r2SCAN meta-GGA gives Na2AgPdCl6 (P1) an electron DOS mass m_de of 2.1 mₑ, a conduction band effective density of states N_c at 300 K of 7.5e+19 per cm³, an energy separation to the next conduction band of the same spin of 0.52 eV, an effective hole mass of 1.1 mₑ, a valence-band density-of-states effective mass of 1.5 mₑ and a valence-band effective DOS at 300 K of 4.8e+19 per cm³.

r2SCAN+U predicts that Fr2NaTiF6 (C2/m) has an electron DOS mass m_de of 14 mₑ, a conduction band effective density of states N_c at 300 K of 1.4e+21 per cm³, an energy separation to the next conduction band of the same spin of 0.00 eV, an energy distance to the bottom of the conduction band of opposite spin of 0.66 eV, a valence-band density-of-states effective mass of 16 mₑ and a valence-band effective DOS at 300 K of 1.6e+21 per cm³.